Simulation summary

HfZrTe2Se2, sheet, -0.8% biaxial strain in its plane by DFT (PBE) => mean distance to the closest neighbouring atom 2.745 Å, vertical height h between the lowest and highest atoms 3.419 Å, distance from tellurium to the closest atom in its first coordination shell 2.907 Å, longest center-to-vertex distance in the Te coordination polyhedron 2.926 Å
MgScS2I in I-4m2, No. 119, (001) in-plane biaxial strain of +1.5%, no out-of-plane cell relaxation by DFT (r2SCAN) => mean distance to the closest neighbouring atom 2.584 Å, distance from sulfur to the closest atom in its first coordination shell 2.455 Å, longest center-to-vertex distance in the S coordination polyhedron 2.492 Å
PdAu3 in Pm-3m, No. 221, with the lattice vectors of NiAu3 by DFT (PBEsol) => mean distance to the closest neighbouring atom 2.807 Å, average of the 12 shortest interatomic distances from the Pd site 2.807 Å
AlGa2N3 in Imm2, No. 44, (001) in-plane biaxial strain of +1.5%, no out-of-plane cell relaxation by DFT (PBEsol) => mean distance to the closest neighbouring atom 1.929 Å, distance from gallium to the closest atom in its first coordination shell 1.966 Å, longest center-to-vertex distance in the Ga coordination polyhedron 1.974 Å
FeTiO3 in R-3, No. 148, with the lattice vectors of FeNiO3 by DFT (PBE) => mean distance to the closest neighbouring atom 1.873 Å, average of the 6 shortest interatomic distances from the Ti site 1.935 Å
Co3NiSi8 in C2/m, No. 12, (100) in-plane biaxial strain of +3%, no out-of-plane cell relaxation by DFT (PBEsol) => mean distance to the closest neighbouring atom 2.326 Å, distance from cobalt to the closest atom in its first coordination shell 2.307 Å, longest center-to-vertex distance in the Co coordination polyhedron 2.361 Å
Ca3Ga2O5Cl2 in I4/mmm, No. 139, [110] axis strained by +2%, remaining dimensions unchanged by PBE+D3(BJ) => mean distance to the closest neighbouring atom 2.226 Å, distance from calcium to the closest atom in its first coordination shell 2.411 Å, longest center-to-vertex distance in the Ca coordination polyhedron 2.899 Å
Ca2NiWO6 in Fm-3m, No. 225, with the lattice vectors of Sr2NiWO6 by DFT (PBEsol) => mean distance to the closest neighbouring atom 2.100 Å, average of the 12 shortest interatomic distances from the Ca site 2.774 Å